Calculated properties

## AlBNAs (space group R3m), biaxially strained by -2.25% in the (0001) plane
RPBE results
average volume per atom: 12.4 Å³/atom

## TiHfCN (space group P4/mmm)
PBEsol results
incompressibility: 266 GPa